bare Mo(110) surface, surface Mo atom (bonded to 10 Mo, and to O of the adsorbate; 0.1 Å above the adsorbate-free surface's top heavy atom; one of 2 alike) beside intact adsorbed MeSO3H, coverage 0.89 per nm² by RPBE ΔSCF on r²SCAN+rVV10 geometries (remark: its lab check passed, but had no case like this; at best metastable, as a reacted form is lower) → Mo 3d5/2 binding energy (referenced to the Fermi level, calibrated to one measured line) 227.79 eV, Mo 3d5/2 core-level shift with respect to the substrate line -0.11 eV